Computed values

Crystal & Space group & Case & Theory & Result \\
\hline
Cu2 Ga1 Ni5 & #139 & - & N12 & density of states within about 0.4 eV of the Fermi level 1.014 states/eV per atom; spin polarisation near the Fermi level -16.94 %; largest spin moment on one atom 0.232 μB \\
Pt3Si & Pnma & Au substituting for Pt (10-fold site), 8.33% Au & HSE12 & density of states within about 0.4 eV of the Fermi level 0.217 states/eV per atom \\